Task: estimate the SevenNet-0 (machine-learned potential) result for intermetallic Sc3PdCu2Zn3 (P-62m).
Answer: enthalpy of formation -0.5 eV/atom

Task: estimate the DFT (PBEsol) result for BaFeN3 (C2/m).
Answer: enthalpy of formation -0.5 eV/atom

Task: estimate the optB88-vdW result for intermetallic TaPd2 (I4/mmm).
Answer: enthalpy of formation -0.4 eV/atom

Task: estimate the DFT-LDA result for Sn2Te3 (tin telluride) (R-3m).
Answer: enthalpy of formation -0.2 eV/atom